Formula; Case; Theory; Remark; Result
Pb-substituted polar orthorhombic ZrO2 with Pb on 6.25% of cation sites and 3.12% of the O sites vacant to compensate it; unstressed, disorder represented by a single Zr30Pb2O62 quasirandom cell; r²SCAN+rVV10; -; "average Z*_Born(Pb) 3.38 e; average Z*_Born(Zr) 5.38 e; average Z*_Born(O) -2.71 e"
Pb-doped, O-deficient tetragonal HfO2 (P42/nmc) with Pb on 6.25% of cation sites and compensating vacancies on 3.12% of O sites; unstressed, disorder represented by a single Hf30Pb2O62 quasirandom cell; r²SCAN+rVV10; the tetragonal cell is distorted, and is tetragonal only on average; "average Z*_Born(Pb) 3.41 e; average Z*_Born(Hf) 5.22 e; average Z*_Born(O) -2.64 e"